Relaxed structures from a DFT study of WC (P-6m2); WC-type structure, in uniaxial strain normal to (10-10)

They can include metastable forms, forms that only their symmetry keeps from distorting, and reference structures, such as a clean host or a free molecule. Many lattices were held, and may come from another functional.

The crystal (WC), relaxed in r2SCAN with its uniaxial tensile strain held at 1.2% and no other strain:
{"group": "Amm2", "cell": {"a": 2.836, "b": 2.912, "c": 5.104}, "sites": [["C", "2b", 0.5, 0, 0.333], ["W", "2a", 0, 0, 0.0003]]}

The crystal (WC), relaxed in r2SCAN with its uniaxial tensile strain held at 3% and no other strain:
{"group": "Amm2", "cell": {"a": 2.836, "b": 2.912, "c": 5.195}, "sites": [["C", "2b", 0.5, 0, 0.3327], ["W", "2a", 0, 0, 0.0006]]}

The crystal (WC), relaxed in r2SCAN with its uniaxial tensile strain held at 6% and no other strain:
{"group": "Amm2", "cell": {"a": 2.836, "b": 2.912, "c": 5.346}, "sites": [["C", "2b", 0.5, 0, 0.3325], ["W", "2a", 0, 0, 0.0008]]}

The crystal (WC), relaxed in r2SCAN with its uniaxial tensile strain held at 9% and no other strain:
{"group": "Amm2", "cell": {"a": 2.836, "b": 2.912, "c": 5.497}, "sites": [["C", "2b", 0.5, 0, 0.3328], ["W", "2a", 0, 0, 0.0005]]}

The crystal (WC), relaxed in r2SCAN with its uniaxial tensile strain held at 12% and no other strain:
{"group": "Amm2", "cell": {"a": 2.836, "b": 2.912, "c": 5.649}, "sites": [["C", "2b", 0.5, 0, 0.3336], ["W", "2a", 0, 0, 0.9997]]}

The crystal (WC), relaxed in r2SCAN with its uniaxial tensile strain held at 15% and no other strain:
{"group": "Amm2", "cell": {"a": 2.836, "b": 2.912, "c": 5.8}, "sites": [["C", "2b", 0.5, 0, 0.3351], ["W", "2a", 0, 0, 0.9982]]}

The crystal (WC), relaxed in r2SCAN with its uniaxial tensile strain held at 18% and no other strain:
{"group": "Amm2", "cell": {"a": 2.836, "b": 2.912, "c": 5.951}, "sites": [["C", "2b", 0.5, 0, 0.3373], ["W", "2a", 0, 0, 0.9961]]}

The crystal (WC), relaxed in r2SCAN with its uniaxial tensile strain held at 24% and no other strain:
{"group": "Amm2", "cell": {"a": 2.836, "b": 2.912, "c": 6.254}, "sites": [["C", "2b", 0.5, 0, 0.3441], ["W", "2a", 0, 0, 0.9892]]}

The crystal (WC), relaxed in r2SCAN with its uniaxial tensile strain held at 27% and no other strain:
{"group": "Amm2", "cell": {"a": 2.836, "b": 2.912, "c": 6.405}, "sites": [["C", "2b", 0.5, 0, 0.349], ["W", "2a", 0, 0, 0.9844]]}

The crystal (WC), relaxed in r2SCAN with its uniaxial tensile strain held at 21% and no other strain:
{"group": "Amm2", "cell": {"a": 2.836, "b": 2.912, "c": 6.103}, "sites": [["C", "2b", 0.5, 0, 0.3403], ["W", "2a", 0, 0, 0.993]]}

The crystal (WC), relaxed in PBEsol with its uniaxial tensile strain held at 1.2% and no other strain:
{"group": "Amm2", "cell": {"a": 2.828, "b": 2.899, "c": 5.082}, "sites": [["C", "2b", 0.5, 0, 0.3329], ["W", "2a", 0, 0, 0.0004]]}

The crystal (WC), relaxed in PBEsol with its uniaxial tensile strain held at 3% and no other strain:
{"group": "Amm2", "cell": {"a": 2.828, "b": 2.899, "c": 5.173}, "sites": [["C", "2b", 0.5, 0, 0.3325], ["W", "2a", 0, 0, 0.0009]]}

The crystal (WC), relaxed in PBEsol with its uniaxial tensile strain held at 6% and no other strain:
{"group": "Amm2", "cell": {"a": 2.828, "b": 2.899, "c": 5.323}, "sites": [["C", "2b", 0.5, 0, 0.3321], ["W", "2a", 0, 0, 0.0013]]}

The crystal (WC), relaxed in PBEsol with its uniaxial tensile strain held at 9% and no other strain:
{"group": "Amm2", "cell": {"a": 2.828, "b": 2.899, "c": 5.474}, "sites": [["C", "2b", 0.5, 0, 0.3322], ["W", "2a", 0, 0, 0.0011]]}

The crystal (WC), relaxed in PBEsol with its uniaxial tensile strain held at 12% and no other strain:
{"group": "Amm2", "cell": {"a": 2.828, "b": 2.899, "c": 5.625}, "sites": [["C", "2b", 0.5, 0, 0.3324], ["W", "2a", 0, 0, 0.0009]]}

The crystal (WC), relaxed in PBEsol with its uniaxial tensile strain held at 15% and no other strain:
{"group": "Amm2", "cell": {"a": 2.828, "b": 2.899, "c": 5.775}, "sites": [["C", "2b", 0.5, 0, 0.334], ["W", "2a", 0, 0, 0.9993]]}

The crystal (WC), relaxed in PBEsol with its uniaxial tensile strain held at 18% and no other strain:
{"group": "Amm2", "cell": {"a": 2.828, "b": 2.899, "c": 5.926}, "sites": [["C", "2b", 0.5, 0, 0.3361], ["W", "2a", 0, 0, 0.9973]]}

The crystal (WC), relaxed in PBEsol with its uniaxial tensile strain held at 24% and no other strain:
{"group": "Amm2", "cell": {"a": 2.828, "b": 2.899, "c": 6.227}, "sites": [["C", "2b", 0.5, 0, 0.3426], ["W", "2a", 0, 0, 0.9907]]}

The crystal (WC), relaxed in PBEsol with its uniaxial tensile strain held at 27% and no other strain:
{"group": "Amm2", "cell": {"a": 2.828, "b": 2.899, "c": 6.378}, "sites": [["C", "2b", 0.5, 0, 0.3474], ["W", "2a", 0, 0, 0.9859]]}

The crystal (WC), relaxed in PBEsol with its uniaxial tensile strain held at 21% and no other strain:
{"group": "Amm2", "cell": {"a": 2.828, "b": 2.899, "c": 6.077}, "sites": [["C", "2b", 0.5, 0, 0.3389], ["W", "2a", 0, 0, 0.9944]]}

The crystal (WC), relaxed in RPBE with its uniaxial tensile strain held at 1.2% and no other strain:
{"group": "Amm2", "cell": {"a": 2.857, "b": 2.933, "c": 5.142}, "sites": [["C", "2b", 0.5, 0, 0.333], ["W", "2a", 0, 0, 0.0003]]}

The crystal (WC), relaxed in RPBE with its uniaxial tensile strain held at 3% and no other strain:
{"group": "Amm2", "cell": {"a": 2.857, "b": 2.933, "c": 5.233}, "sites": [["C", "2b", 0.5, 0, 0.3326], ["W", "2a", 0, 0, 0.0007]]}

The crystal (WC), relaxed in RPBE with its uniaxial tensile strain held at 6% and no other strain:
{"group": "Amm2", "cell": {"a": 2.857, "b": 2.933, "c": 5.386}, "sites": [["C", "2b", 0.5, 0, 0.3324], ["W", "2a", 0, 0, 0.0009]]}

The crystal (WC), relaxed in RPBE with its uniaxial tensile strain held at 9% and no other strain:
{"group": "Amm2", "cell": {"a": 2.857, "b": 2.933, "c": 5.538}, "sites": [["C", "2b", 0.5, 0, 0.3327], ["W", "2a", 0, 0, 0.0006]]}

The crystal (WC), relaxed in RPBE with its uniaxial tensile strain held at 12% and no other strain:
{"group": "Amm2", "cell": {"a": 2.857, "b": 2.933, "c": 5.691}, "sites": [["C", "2b", 0.5, 0, 0.3335], ["W", "2a", 0, 0, 0.9998]]}

The crystal (WC), relaxed in RPBE with its uniaxial tensile strain held at 15% and no other strain:
{"group": "Amm2", "cell": {"a": 2.857, "b": 2.933, "c": 5.843}, "sites": [["C", "2b", 0.5, 0, 0.335], ["W", "2a", 0, 0, 0.9983]]}

The crystal (WC), relaxed in RPBE with its uniaxial tensile strain held at 18% and no other strain:
{"group": "Amm2", "cell": {"a": 2.857, "b": 2.933, "c": 5.995}, "sites": [["C", "2b", 0.5, 0, 0.3372], ["W", "2a", 0, 0, 0.9961]]}

The crystal (WC), relaxed in RPBE with its uniaxial tensile strain held at 24% and no other strain:
{"group": "Amm2", "cell": {"a": 2.857, "b": 2.933, "c": 6.3}, "sites": [["C", "2b", 0.5, 0, 0.3445], ["W", "2a", 0, 0, 0.9888]]}

The crystal (WC), relaxed in RPBE with its uniaxial tensile strain held at 21% and no other strain:
{"group": "Amm2", "cell": {"a": 2.857, "b": 2.933, "c": 6.148}, "sites": [["C", "2b", 0.5, 0, 0.3405], ["W", "2a", 0, 0, 0.9928]]}
